DFT results

1. Ga2AlN2Sb (Cm): PET-MAD-S 1.6 (machine-learned potential) lowest optical phonon at the zone centre (negative if imaginary) 88.26 cm⁻¹
2. Nb4AlN5 (C2/m, monoclinic): PET-OMat-S (machine-learned potential) lowest optical phonon at the zone centre (negative if imaginary) 84.15 cm⁻¹
3. zinc-blende CdTe (F-43m), +3.6% uniaxial strain along [001]: Stillinger-Weber (force field) lowest optical phonon at the zone centre (negative if imaginary) 165.4 cm⁻¹
4. V2FeAu (P4/mmm, tetragonal): PET-OMat-S (machine-learned potential) lowest optical phonon at the zone centre (negative if imaginary) 122.4 cm⁻¹